Calculated properties

r²SCAN+rVV10 run on AgSbSe2 (space group R-3m) finished: density = 6.87 g/cm³, energy above competing phases = 11 meV/atom, cohesive energy = 3.06 eV/atom; vs experiment: density 6.6 g/cm³ (rhombohedral)
HSE06 run on PbFe4O7 (space group C2/c) finished: formation energy = -1.6 eV/atom
r²SCAN+rVV10 run on ScIn3S6 (space group P3m1) finished: calculated least direct gap = 1.09 eV
r2SCAN run on Al3BO6(110) surface (space group P-1) finished: surface energy = 0.7 J/m2
r2SCAN run on IrOs2O6 (space group P42/mnm) (remark: the magnetic order is undecided) finished: net magnetic moment = 0.0 μB/atom
r²SCAN+rVV10 run on MgCd2TeSe2 (space group I-4m2) finished: density = 5.02 g/cm³, energy above competing phases = 24 meV/atom, cohesive energy = 2.95 eV/atom
r2SCAN run on LiLa4MoRe2O12(112) surface (space group P-1) finished: surface energy = 1.2 J/m2
r²SCAN+rVV10 run on Th2COTe (space group P3m1) finished: formation energy = -2.0 eV/atom
r²SCAN+U run on LiSr8Ti4Os3O24 (space group Pm-3m) (remark: the magnetic order is undecided) finished: net magnetic moment = 0.1 μB/atom
HSE06 run on Bi2RuO5 (space group P21/c) finished: calculated band gap = 1.7 eV
r²SCAN+U run on YFeSc2O6 (space group P-1) finished: volume = 12 Å³/atom
r²SCAN+U run on Y2AgNiO5 (space group P3) finished: density = 5.87 g/cm³, energy above competing phases = 62 meV/atom, states at Fermi level = 0.09 per eV per atom
r2SCAN run on Zr2CoRh5 (space group P4/mmm) finished: formation energy = -0.7 eV/atom
r2SCAN run on Sb(TeO3)Cl (space group R32) finished: density = 4.39 g/cm³, energy above competing phases = 79 meV/atom, cohesive energy = 3.56 eV/atom
r2SCAN run on TiMn2Rh (space group P4mm) finished: volume = 14 Å³/atom
r²SCAN+rVV10 run on CuNiFeKrS4 (space group P-3) finished: calculated band gap = 0.0 eV
r²SCAN+rVV10 run on Mn2CrSbS6 (space group C2/m) finished: density = 3.98 g/cm³, energy above competing phases = 80 meV/atom, cohesive energy = 3.93 eV/atom, states at Fermi level = 0.17 per eV per atom
r2SCAN run on AlTiTaO6 (space group P321) finished: density = 6.40 g/cm³, energy above competing phases = 27 meV/atom, cohesive energy = 6.90 eV/atom
r2SCAN run on CuIn3Si2 (space group P-1) finished: density = 5.76 g/cm³, energy above competing phases = 67 meV/atom, cohesive energy = 3.38 eV/atom, states at Fermi level = 0.27 per eV per atom
r2SCAN run on Hf3B (space group Cmcm) finished: formation energy = -0.3 eV/atom
r2SCAN run on Ir2Zn3Sn5 (space group P-3m1) finished: formation energy = -0.2 eV/atom
HSE06 run on Ba2ZnPdO4 (space group C2/c) finished: calculated band gap = 2.8 eV
r²SCAN+U run on Cu5MnO4 (space group P-1) finished: net magnetic moment = 0.0 μB/atom
r²SCAN+rVV10 run on BiPtAlSe4 (space group C2/m) finished: volume = 26 Å³/atom
r²SCAN+rVV10 run on BiInO3 (space group P21/c) finished: density = 8.56 g/cm³, cohesive energy = 4.35 eV/atom
r2SCAN run on CsRbSc6In6(NO2)2F40 (space group Pm) finished: density = 4.07 g/cm³, energy above competing phases = 8 meV/atom, cohesive energy = 4.70 eV/atom
r2SCAN run on SrAgNbO4 (space group Cmc21) finished: net magnetic moment = 0.0 μB/atom
r2SCAN run on SrFe5P3(010) surface (space group Cmcm) finished: work function = 3.3 eV
r2SCAN run on Ta2Mo2C3(001) surface (space group P4/nmm) finished: work function = 3.4 eV
r²SCAN+U run on WTc2O6 (space group P42/mnm), without spin polarization finished: shear modulus = 137 GPa, Young's modulus = 357 GPa
r2SCAN run on Cu3InO6 (space group R-3m) finished: formation energy = -0.8 eV/atom
r²SCAN+rVV10 run on KNaBa2S3 (space group R3m) finished: bulk modulus = 31 GPa